Calculated properties

According to PET-OMat-S (machine-learned potential), half-Heusler ZrNiGe (F-43m) has a longitudinal sound velocity v_l (polycrystalline) of 5.758 km s⁻¹, an isotropic aggregate V_S of 3.244 km s⁻¹ and an elastic-constant Debye temperature T_D of 418.5 K.

At the PET-MAD-S 1.6 (machine-learned potential) level, HfMo2VC4 (I4/mmm) shows an enthalpy of formation of -0.35 eV per atom.

According to DFT (r2SCAN), LaAuAl (P-62m) has a phonon-induced electrical resistivity parallel to the basal plane at 300 K of 87.57 μΩ-cm, a c-axis resistivity due to electron-phonon scattering at 300 K of 47.82 μΩ-cm, a λ of 0.476 and a mean free path l_e of conduction electrons at 300 K of 5.346 nm.

At the PBEsol+D3(BJ) level, Ag2SbAlTe4 (I-4) (remark: without LO-TO splitting) shows a highest phonon wavenumber at q = 0 (without LO–TO splitting) of 313 cm^-1.

At the DFT (LDA) level, CuAgIn2S4 (I-4) shows an enthalpy of formation of -0.59 eV per atom.

According to DFT (r2SCAN), Y2VAsO8 (I-4m2) has an enthalpy of formation of -3.00 eV per atom.

According to PET-OMAD-S (machine-learned potential), ZrTiZn2Si4 (P4mm) has a lowest Γ-point phonon frequency excluding acoustic modes (imaginary reported as negative) of 121.5 cm^-1.

According to r²SCAN+rVV10, Hf2CdC (R-3m) has an enthalpy of formation of -0.68 eV per atom.

At the DFT (PBEsol) level, CrWCl2F4 (C2/m) shows a mass per unit volume of 4.305 g/cm³, an average distance from each atom to its closest neighbor of 2.052 Å, an a-axis lattice constant of 11.05 Å, a cell parameter along the b axis of 5.592 Å, a lattice parameter c of 5.481 Å and an angle β between the conventional lattice vectors a and c of 119.3 deg.

According to OFR2, YScSe2O6F2 (Pm) has a calculated VBM–CBM gap of 3.83 eV.

According to DFT (r2SCAN), GaAl3N2P2 (Pm) has an a-axis lattice constant of 5.672 Å, a cell parameter along the b axis of 3.466 Å, a lattice parameter c of 6.056 Å, a mass per unit volume of 3.356 g/cm³, an average distance from each atom to its closest neighbor of 2.032 Å and an angle β between the conventional lattice vectors a and c of 90.49 deg.

At the DFT (r2SCAN) level, MgLaPt2P2 (P-3m1) (on the lattice of MgLaNi2P2) shows a near-Fermi-level density of states (DOS, window half-width ≈ 0.2 eV) of 0.327 states/eV per atom.